DFT results

r²SCAN predicts that phosgenite (lead chlorocarbonate) has a first-order pressure coefficient of the electronic gap of 6.0 meV/GPa, a calculated dE_g/d ln V of -0.28 eV, a calculated direct band gap deformation potential ∂Eg,dir/∂ln V of -0.41 eV and a bulk modulus of 46.4 GPa.

r²SCAN predicts that the 119Sn Mössbauer parameters of La3Ni2Sn4 (C2/m) has a mean isomer shift δ with respect to CaSnO3 or SnO2 of 1.86 mm/s.

r²SCAN gives Ti3Ir2Pt (Cmmm) a partial DOS of Ti 3d states at EF per eV and Ti atom of 1.10, a partial DOS of Ir 5d states at EF per eV and Ir atom of 0.31 and a partial DOS of Pt 5d states at EF per eV and Pt atom of 0.22.

r²SCAN gives BaNa2O5Os (Immm) a calculated energy band gap of 0.1 eV.

r²SCAN predicts that FeMo2 (I4/mcm) has a wavelength at the reflectance minimum of 480 nm and a R_min at the reflectivity dip of 58 %.

r²SCAN predicts that GePd2Sr (P63/mmc) has a dNN(Pd–Ge) of 2.57 Å and a dNN(Sr–Pd) of 3.15 Å.

r²SCAN predicts that PdZn3Zr2 (Fmmm) has a single-crystal elastic constant C44 of 73.3 GPa, a single-crystal elastic constant C55 of 32.1 GPa and a single-crystal elastic constant C66 of 33.7 GPa.

r2SCAN+rVV10 shifted to the HSE06 gap predicts that Ag2HfSe4Tl2 (C2/m) has a calculated energy difference ΔE (absorption onset minus band gap) of 0.23 eV, an E_onset (direct absorption, α = 10/μm) of 2.20 eV, an optical absorption coefficient for vertical transitions at a wavelength of 589 nm of 5.7 per μm and a maximum theoretical PV efficiency for a 0.5-micrometer-thick absorber (direct absorption only) of 24.3 %.

r²SCAN gives Bi2TiZr6 (P-62m) a 6p-projected electron count per Bi site in the occupied bands of 3.7 and a band center ε_6p − EF of occupied Bi states of -3.58 eV.

r²SCAN predicts that CaIrZnGa (Amm2) has a lightness (L*) of 82, a color coordinate a* of 0.00, a b* value of 5 and a metric chroma C*ab of 5.

r²SCAN gives Ga2PdSc2 (P4/mbm) a partial DOS of Sc 3d states at EF per eV and Sc atom of 0.92, a partial DOS of Pd 4d states at EF per eV and Pd atom of 0.16, a partial DOS of Ga 4s states at EF per eV and Ga atom of 0.019 and a partial DOS of Ga 4p states at EF per eV and Ga atom of 0.25.

r²SCAN gives BiInPt6 (P4/mmm) a formation energy of -0.2 eV/atom.

r²SCAN predicts that Al8NiY2 (P4/mmm) has an average Y Bader charge of 1.26 e, an average Ni Bader charge of -3.36 e and an average Al Bader charge of 0.10 e.

r²SCAN gives BaCaAg2Au2 (P-3m1) a formation energy of -0.6 eV/atom.

r2SCAN+U predicts that AcCoO4Sr (Ama2) has a 3d-projected electron count per Co site in the occupied bands of 7.0, a band center ε_3d − EF of occupied Co states of -3.70 eV, a 6d-projected electron count per Ac site in the occupied bands of 1.1, a band center ε_6d − EF of occupied Ac states of -3.23 eV, a 5f-projected electron count per Ac site in the occupied bands of 0.4 and a band center ε_5f − EF of occupied Ac states of -2.79 eV.

r2SCAN+SOC predicts that AgPt2Se4 (P2/m) has a r2SCAN Eg w/ SOC of 0.22 eV.